Computed values

Within r2SCAN+rVV10, CeHIBr (P-3m1, no. 164) is found to have a formation energy of -1.58 eV per atom.